{"formula": "trigonal TiCe2O6", "sg": "P-3m1", "xc": "PBEsol", "theoretical direct band gap [eV]": 1.133}
{"formula": "trigonal ordered BaCd0.5Zn0.5OS", "sg": "P3m1", "xc": "r2SCAN+rVV10", "arithmetic mean of the Voigt and Reuss shear moduli [GPa]": 24.06, "Young's modulus (Voigt–Reuss–Hill average) [GPa]": 63.89, "elastic tensor component C11 [GPa]": 96.35, "elastic tensor component C12 [GPa]": 54.06, "elastic tensor component C13 [GPa]": 44.87}